Computed values

With RPBE on r²SCAN geometries, we obtain for an Rh atom dissolved interstitially in amorphous Ru50Ti50 (geometry-optimized from the largest cavities, site average) (remark: not checked against measurements; a learned potential made the glass) a solution energy relative to bulk Rh of -0.80 eV and a solution energy at the transition state of the lowest-barrier hop (bulk Rh reference) of 0.37 eV.
Calculations on polar orthorhombic (Pca21) HfO2 with Y on 12.5% of the cation sites, Ce on 6.25% of the cation sites and compensating vacancies on 3.12% of the O sites (stress-free, one quasi-random Hf26Y4Ce2O62 cell) with HSE06 on r²SCAN+rVV10 geometries (remark: not checked against measurements; the polar phase is strongly distorted) yield a computed E_g (counting any defect levels) of 3.51 eV.
With transition-state theory on rev-vdW-DF2//r²SCAN+rVV10, we obtain for (tert-butyl)(dimethylamino)dimethylsilane adsorbed on bare Ru(0001) (1.01 nm² cell) (remark: this method missed its lab check on desorption) an Arrhenius parameter E_a of molecular desorption at 250 °C of 0.95 eV, a log10 of the rate constant for non-dissociative desorption in s⁻¹ at 150 °C of 8.5, a log10 of the rate constant for non-dissociative desorption in s⁻¹ at 250 °C of 10.7 and a log10 of the rate constant for non-dissociative desorption in s⁻¹ at 350 °C of 12.2.
Calculations on the 180° DW on (10-10) in wurtzite-type ZnSe (zigzag-oriented inversion boundary, IDB* structure) with r²SCAN+rVV10 yield a Zn mean bond length (domain interior) of 2.444 Å, a mean bond distance around Zn atoms at the domain wall of 2.441 Å and an average bond distance around Zn in the transition state of domain-wall migration of 2.423 Å.